r²SCAN predicts that Al-site Hg (Hg_Al) in La₂Ni₄AlP₃ (lanthanum nickel aluminum phosphide) in P4̄m2 (sublattice concentration 1/4) has an energy of substitution of 1.63 eV.